- tetragonal Tl2CaPo4 [I4/mmm, No. 139]: DFT (PBEsol) volume 35 Å³/atom